Computed values

With PBEsol, we obtain for hexagonal C2SiTa in P63mc a DOS within ~0.2 eV of EF of 0.357 states/eV per atom, a Hill shear modulus of 96.68 GPa, a Hill-averaged Young's modulus of 251.4 GPa, a C11 of 392.4 GPa, a C12 of 118.8 GPa and a C13 of 112.9 GPa.

Calculations on PbCdSe2 in R-3m (-1% uniaxial strain along [0001]) with GW (G₀W₀@r²SCAN) yield a calculated direct gap Eg,dir of 1.311 eV.

Calculations on PdIn4Sb in C2/m with PBEsol yield a DOS within ~0.2 eV of EF of 0.434 states/eV per atom, a direction-averaged ωp of 6.766 eV and a ρ0λ averaged over transport directions of 11.18 10⁻¹⁶ Ω m².

Calculations on orthorhombic ordered InP0.8Sb0.2 in Imm2 (-3.6% biaxial strain in the (100) plane) with PBEsol (remark: without LO-TO splitting) yield a highest phonon wavenumber at q = 0 (without LO–TO splitting) of 348 cm⁻¹.